DFT results

According to r2SCAN, orthorhombic SrScPt$_2$Zn (F222, No. 22) has a mean atomic volume of 21.2 Å3/atom.
According to HSE06, tetragonal Li$_2$InGaO$_4$ (I$\bar{4}$, No. 82) (at 6 GPa) has a mean atomic volume of 11.1 Å3/atom.
According to r2SCAN, orthorhombic Ba$_4$TeSeH$_4$ (Cmmm, No. 65) has a mean atomic volume of 25.8 Å3/atom.
At the HSE06 level, rhombohedral SrCa$_3$Zn$_6$Ga$_2$ (R3m, No. 160) shows a mean atomic volume of 21.3 Å3/atom.
At the vdW-DF3-opt1 level, hexagonal NbIrZn (P$\bar{6}$m2, No. 187) shows a mean atomic volume of 15.0 Å3/atom.
At the HSE06 level, monoclinic Ga$_2$B$_2$AsBi$_3$ (C2, No. 5) shows a mean atomic volume of 23.3 Å3/atom.
According to r2SCAN, monoclinic Pd$_3$CuAg$_2$O$_6$ (P2/m, No. 10) has a mean atomic volume of 12.9 Å3/atom.
At the SevenNet-0 (machine-learned potential) level, tetragonal YScGa$_2$O$_4$Se$_2$ (I4mm, No. 107) shows a mean atomic volume of 16.6 Å3/atom.
According to PBEsol, tetragonal CsNaMgSe$_2$ (I$\bar{4}$m2, No. 119) has a mean atomic volume of 29.7 Å3/atom.
At the r2SCAN+D3(BJ) level, orthorhombic InSbSe$_3$ (Cmc2$_1$, No. 36) shows a mean atomic volume of 26.7 Å3/atom.
At the r2SCAN level, rhombohedral Ga$_4$Al$_3$N$_7$ (R3m, No. 160) shows a mean atomic volume of 8.9 Å3/atom.
At the PBEsol level, rhombohedral MgCdPd$_3$Si (R3m, No. 160) shows a mean atomic volume of 15.9 Å3/atom.
At the SCAN+rVV10 level, KScO2 (P63/mmc) shows a mean atomic volume of 13.5 Å3/atom.
According to r2SCAN+D3(BJ)-ATM, hexagonal BaSiTeO$_6$ (P$\bar{6}$c2, No. 188) has a mean atomic volume of 13.8 Å3/atom.
At the PBEsol level, BeCN2 (I-42d) shows a mean atomic volume of 9.3 Å3/atom.
At the PET-MAD-S 1.6 (machine-learned potential) level, BiTeF (R-3m) shows a mean atomic volume of 26.5 Å3/atom.